Crystal  Space group  Method  Enthalpy of formation [eV per atom]
AgPtCuAl  Pmmm  SevenNet-l3i5 (machine-learned potential)  -0.40